| Crystal | Space group | Case | Method | Remark | Result |
|---|---|---|---|---|---|
| Ba₂Te₇O₁₆ | C2 | temperature: 300 | Boltzmann equation in r2SCAN | - | r2SCAN BTE mode-averaged phonon linewidth normalized by frequency at 300 K 18.75 % |
| VS | P63/mmc | temperature: 300 | Boltzmann equation in r2SCAN | - | r2SCAN BTE mode-averaged phonon linewidth normalized by frequency at 300 K 0.81 %; r2SCAN BTE coherent share of κ_lat at 300 K 0.51 % |
| Mg₃WO₂(OH)₂S₂ | P3m1 | temperature: 300 | Boltzmann equation in r2SCAN+rVV10 | - | r2SCAN BTE mode-averaged phonon linewidth normalized by frequency at 300 K 59.37 % |
| Pb₄MgSe₅ | C2/m | temperature: 300 | Boltzmann equation in r2SCAN+rVV10 | - | r2SCAN BTE mode-averaged phonon linewidth normalized by frequency at 300 K 8.42 % |
| Na₂AuP | P6₃/mmc | - | Boltzmann equation in r2SCAN | - | r2SCAN BTE mode-averaged phonon linewidth normalized by frequency at 300 K 6.30 % |
| 2H-CuScO₂ | - | temperature: 300 | Boltzmann equation in r2SCAN | - | r2SCAN BTE mode-averaged phonon linewidth normalized by frequency at 300 K 1.41 %; r2SCAN BTE coherent share of κ_lat at 300 K 0.90 % |
| Mg₆Zn₂NiO₉ | P3̄m1 | temperature: 300, grain: 20 | Boltzmann equation in r2SCAN | - | r2SCAN BTE mode-averaged phonon linewidth normalized by frequency at 300 K 1.76 % |
| ordered W₀.₈₇₅Mo₀.₁₂₅Te₂ | Pm | - | Boltzmann equation in r2SCAN+rVV10 | relaxed again to an a axis 9% shorter than its try's | r2SCAN BTE mode-averaged phonon linewidth normalized by frequency at 300 K 0.70 % |
| GdMgRuB₆ | Pbam | temperature: 300 | Boltzmann equation in r2SCAN | - | r2SCAN BTE mode-averaged phonon linewidth normalized by frequency at 300 K 0.38 %; r2SCAN BTE coherent share of κ_lat at 300 K 1.22 % |
| Mg₂IrTcO₆ | P2₁/c | temperature: 300 | Boltzmann equation in r2SCAN | - | r2SCAN BTE mode-averaged phonon linewidth normalized by frequency at 300 K 3.10 %; r2SCAN BTE coherent share of κ_lat at 300 K 16.48 % |
| AgCu2Cd2V3O12 | I41/a | temperature: 300 | Boltzmann equation in r2SCAN | - | r2SCAN BTE mode-averaged phonon linewidth normalized by frequency at 300 K 6.73 %; r2SCAN BTE coherent share of κ_lat at 300 K 73.73 % |
| InSnGeAs | R3m | temperature: 300 | Boltzmann equation in r2SCAN+rVV10 | - | r2SCAN BTE mode-averaged phonon linewidth normalized by frequency at 300 K 0.71 %; r2SCAN BTE coherent share of κ_lat at 300 K 0.28 % |
| ordered CdSe₀.₂₅S₀.₇₅ | Pm3̄m | - | Boltzmann equation in r2SCAN | - | r2SCAN BTE mode-averaged phonon linewidth normalized by frequency at 300 K 14.85 % |
| BeAlB | F4̄3m | temperature: 300 | Boltzmann equation in r2SCAN | - | r2SCAN BTE mode-averaged phonon linewidth normalized by frequency at 300 K 1.41 %; r2SCAN BTE coherent share of κ_lat at 300 K 1.40 % |
| CsAsO₃ | Pna2₁ | temperature: 300 | Boltzmann equation in r2SCAN | - | r2SCAN BTE mode-averaged phonon linewidth normalized by frequency at 300 K 58.32 % |
| Fr₂GeO₃ | C2/m | temperature: 300 | Boltzmann equation in r2SCAN | - | r2SCAN BTE mode-averaged phonon linewidth normalized by frequency at 300 K 9.05 % |